First-principles data

HISS run on TaCoNi (Cmcm, No. 63) finished: lowest ω_opt(Γ) (< 0 if imaginary) = 121.9 cm-1
MEAM (force field) run on Ni3Fe2Co (Cm, No. 8) finished: lowest ω_opt(Γ) (< 0 if imaginary) = 162.4 cm-1
DFT-PBEsol run on Mg3Y4Fe2 (P2/m, No. 10) finished: lowest ω_opt(Γ) (< 0 if imaginary) = 72.18 cm-1
SevenNet-0 (machine-learned potential) run on SrLuAgSSe2 (Cmcm) finished: lowest ω_opt(Γ) (< 0 if imaginary) = 42.85 cm-1
SevenNet-l3i5 (machine-learned potential) run on RhCo4Ga5 (P4/mmm, No. 123) finished: lowest ω_opt(Γ) (< 0 if imaginary) = 56.67 cm-1
DFT-PBEsol run on Nb4W2PtCu (R-3m, No. 166) finished: lowest ω_opt(Γ) (< 0 if imaginary) = 62.80 cm-1
SevenNet-l3i5 (machine-learned potential) run on MgSc2Pb2 (P4/mbm, No. 127) finished: lowest ω_opt(Γ) (< 0 if imaginary) = 48.18 cm-1
DFT-PBEsol run on Ag2LiSbS4 (I-42m, No. 121) finished: lowest ω_opt(Γ) (< 0 if imaginary) = 40.26 cm-1